DFT results

Q: What does r2SCAN+rVV10 give for the FeBi₂HfO₆ (0 1 0) surface (P2₁/c) (12.0 Å film)?
A: The E_vac − E_VBM is 4.24 eV.

Task: estimate the r2SCAN meta-GGA result for the (110) surface of Ag2Cu3Al8 (Cmmm) (13.7 Å film).
Answer: average nearest-neighbor distance 2.490 Å, film thickness (nucleus to nucleus) 11.89 Å and shortest interatomic distance 2.432 Å

Q: What does TM give for ScCuGa (Pnma)?
A: The density of states within about 0.4 eV of the Fermi energy is 0.571 states/eV per atom.

Q: What does DFT (PBEsol) give for the BaMgGa₃ (1 0 0) surface (I-4m2) (11.3 Å film)?
A: The work function φ is 3.54 eV.

Task: estimate the ωB97X result for neutral antisite Mg on the Cd sublattice in Mg₂CdZnTe₄ (R3m) (32-atom cell).
Answer: calculated largest Eg near the Fermi energy 6.392 eV and calculated ε(lowest unoccupied) − ε(highest occupied) 6.392 eV

Task: estimate the DFT (PBEsol) result for TaNb₂W₂Si₁₀ (Fmmm).
Answer: average volume per atom 14.0 A^3/atom

Task: estimate the optB86b-vdW result for the Mg₂B (0 1 0) surface (C2/m) (9.4 Å film).
Answer: work function φ 3.88 eV

Task: estimate the DFT (PBEsol) result for TiNbSi₄ (C2/m).
Answer: average volume per atom 14.3 A^3/atom

Task: estimate the HSE06 hybrid DFT result for the Ba₂CN₂Br₂ (0 1 0) surface (C2/m) (9.2 Å film).
Answer: calculated minimum direct band gap 4.068 eV

Q: What does HSEsol give for a neutral vacancy on the Sb sublattice (next to 2 Sn and 2 Zn) in ZnGaSnSb₃ (Imm2) (30-atom cell)?
A: The density of states within about 0.4 eV of the Fermi energy is 0.153 states/eV per atom.

Task: estimate the r2SCAN+D3(BJ) result for the (10-10) surface of IrCu3 (P63/mmc) (13.4 Å film).
Answer: surface energy γ 2.66 J/m²

Q: What does HSE06 hybrid DFT give for neutral interstitial Li in CsVS₂O₈ (P-3) (36-atom cell)?
A: The calculated ε(lowest unoccupied) − ε(highest occupied) is 0.130 eV, the M_tot per cell is 7 Bohr magnetons and the maximum atom-resolved spin moment is 1.928 Bohr magnetons.

Task: estimate the rMS-RPBEl result for a neutral vacancy on the Cu sublattice (site 2 of 2) in Ba₂Cu₃O₅ (Cmmm) (50-atom cell).
Answer: density of states within about 0.4 eV of the Fermi energy 0.261 states/eV per atom

Q: What does HISS give for MoRh4 (I4/mmm)?
A: The density of states within about 0.4 eV of the Fermi energy is 0.610 states/eV per atom.

Task: estimate the DFT (PBEsol) result for a neutral vacancy on the Hf sublattice (site 1 of 4) in Hf₄Zr₃C₂N₅ (P1) (42-atom cell, from the pure elements).
Answer: E_f 2.98 eV

Q: What does r2SCAN meta-GGA give for a neutral vacancy on the Ru sublattice (next to 1 Ag, 7 Al, 2 Co and 4 Ru) in Ru₃CoAgAl₅ (Cm) (30-atom cell)?
A: The density of states within about 0.4 eV of the Fermi energy is 0.405 states/eV per atom, the spin polarization around the Fermi energy is -20.17 %, the M_tot per cell is 7.595 Bohr magnetons and the maximum atom-resolved spin moment is 2.226 Bohr magnetons.